Simulation summary

crystal	symmetry	system	theory	remark	result
orthorhombic ordered Hf₀.₅Ti₀.₅Ge	Pmma, No. 51	-	GGA-PBEsol	-	longest Ti–X distance (X = first-shell neighbor) 3.094 Å
monoclinic ordered Hf₀.₁₂₅Zr₀.₅Ti₀.₃₇₅Si	Pm, No. 6	+1.5% (001) biaxial strain	GGA-PBE	-	longest Ti–X distance (X = first-shell neighbor) 2.820 Å; (001) out-of-plane strain -0.796 %
monoclinic Ta₅TiC₆	C2/m, No. 12	+1.2% (001) biaxial strain	GGA-PBEsol	-	longest Ti–X distance (X = first-shell neighbor) 2.224 Å; (001) out-of-plane strain -0.779 %
orthorhombic Ba₂SrTi₃O₉	Cmmm, No. 65	+1.2% [100] uniaxial strain	r2SCAN meta-GGA	-	longest Ti–X distance (X = first-shell neighbor) 2.018 Å; mean transverse normal strain -0.265 %
orthorhombic ordered TiVSi₁.₅Ge₀.₅	Pmm2, No. 25	-1.5% [001] uniaxial strain	GGA-PBEsol	-	longest Ti–X distance (X = first-shell neighbor) 2.909 Å; mean transverse normal strain 0.587 %
HfTiO4	Pmmn	-	GGA-PBE	-	longest Ti–X distance (X = first-shell neighbor) 1.967 Å
monoclinic Pb₃ZrTi₂O₉	Pm, No. 6	-	GGA-PBEsol	doubtful	longest Ti–X distance (X = first-shell neighbor) 2.243 Å
orthorhombic Ba₃ZrTi₂O₉	Pmm2, No. 25	-2.4% [010] uniaxial strain	GGA-PBEsol	-	longest Ti–X distance (X = first-shell neighbor) 2.044 Å; mean transverse normal strain 0.812 %
monoclinic TiNbAl₆	C2/m, No. 12	-2% (100) biaxial strain	DFT-LDA	-	longest Ti–X distance (X = first-shell neighbor) 2.845 Å; (100) out-of-plane strain 0.761 %
monoclinic TiPt₃Si₃Ge	Pm, No. 6	-1% [010] uniaxial strain	GGA-PBEsol	-	longest Ti–X distance (X = first-shell neighbor) 2.968 Å; mean transverse normal strain 0.362 %
monoclinic Ti₄Nb₄C₅	Cm, No. 8	+3.6% (001) biaxial strain	GGA-PBEsol	-	longest Ti–X distance (X = first-shell neighbor) 2.217 Å; (001) out-of-plane strain -2.643 %
orthorhombic Mg₃Ti₂O₇	Cmc2₁, No. 36	+2.4% (001) biaxial strain	GGA-PBEsol	-	longest Ti–X distance (X = first-shell neighbor) 2.053 Å; (001) out-of-plane strain -1.680 %
orthorhombic SrPbTi₂O₆	Pmm2, No. 25	at p = 4 GPa	GGA-PBE	-	longest Ti–X distance (X = first-shell neighbor) 1.993 Å; change in cell volume -11.54 %
orthorhombic La₂TiO₅	-	+0.8% [100] uniaxial strain	r2SCAN meta-GGA	-	longest Ti–X distance (X = first-shell neighbor) 2.024 Å; mean transverse normal strain -0.265 %
orthorhombic TiNbRu₄IrAl₃	Amm2, No. 38	-0.75% (100) biaxial strain	r2SCAN meta-GGA	-	longest Ti–X distance (X = first-shell neighbor) 3.224 Å; (100) out-of-plane strain 0.624 %
monoclinic Ti₂NbVO₈	Cm, No. 8	+2% (001) biaxial strain	GGA-PBEsol	doubtful	longest Ti–X distance (X = first-shell neighbor) 2.178 Å
orthorhombic TiVO₄	Cmmm, No. 65	+4.5% [001] uniaxial strain	GGA-PBE	-	longest Ti–X distance (X = first-shell neighbor) 1.989 Å; mean transverse normal strain -1.754 %
monoclinic TiSiP₂I₂	Pm, No. 6	at p = 2 GPa	r2SCAN+D3(BJ)	-	longest Ti–X distance (X = first-shell neighbor) 2.898 Å; change in cell volume -8.854 %
orthorhombic TiSi₂O₆	C222, No. 21	-2.4% [010] uniaxial strain	GGA-PBE	-	longest Ti–X distance (X = first-shell neighbor) 1.810 Å; mean transverse normal strain 0.782 %
Zr2TiGeO8	Cm	+2% biaxial strain in the (100) plane	r2SCAN meta-GGA	-	longest Ti–X distance (X = first-shell neighbor) 2.433 Å; (100) out-of-plane strain -1.839 %
orthorhombic ordered Hf₀.₂₅Zr₀.₅Ti₀.₂₅O₂	C222, No. 21	-	r2SCAN meta-GGA	-	longest Ti–X distance (X = first-shell neighbor) 2.020 Å
orthorhombic Ti₂ZnSn	Pmmm, No. 47	at p = 3 GPa	GGA-PBEsol	-	longest Ti–X distance (X = first-shell neighbor) 2.982 Å; change in cell volume -2.383 %
Zr3TiO8	C222	-2.25% biaxial strain in the (100) plane	GGA-PBEsol	-	longest Ti–X distance (X = first-shell neighbor) 2.000 Å; (100) out-of-plane strain 2.801 %